Simulation summary

VInCa<sub>2</sub>O<sub>6</sub> (P2<sub>1</sub>/c)
functional: r2SCAN meta-GGA
mean electron effective mass: 3.20 electron masses

RuRb<sub>2</sub>Br<sub>4</sub>Cl<sub>2</sub> (C2/m)
functional: r2SCAN+rVV10
mean electron effective mass: 15.00 electron masses

W<sub>2</sub>DyLiO<sub>8</sub> (P2/c)
functional: r2SCAN meta-GGA
mean electron effective mass: 5.20 electron masses

SnInYCl<sub>6</sub> (P312)
functional: r2SCAN+rVV10
mean electron effective mass: 1.90 electron masses

monoclinic K<sub>2</sub>TeBr<sub>6</sub> (P2<sub>1</sub>/c)
functional: r2SCAN+rVV10
mean electron effective mass: 0.78 electron masses

MgPbNaCl<sub>6</sub> (P-31c)
functional: r2SCAN+rVV10
mean electron effective mass: 2.40 electron masses

SrRh2O4 (Pnma)
functional: r2SCAN meta-GGA
mean electron effective mass: 1.10 electron masses

Co<sub>2</sub>K<sub>6</sub>O<sub>5</sub> (P4<sub>2</sub>/mnm)
functional: r2SCAN+U
mean electron effective mass: 0.63 electron masses